DFT results

bond scission of adsorbed Al(CH3)2 that gives Al(CH3)* and CH3* on the Al-terminated (10-11) surface of Ni2Al3
functional: optB88-vdW//rev-vdW-DF2
remark: this method puts whole depositions too far uphill
reaction energy at infinite separation of the adsorbed species: -0.70 eV